Calculated properties

r2SCAN meta-GGA gives KBiP4O12 (space group P21/c) a heat of formation of -2.26 eV atom⁻¹.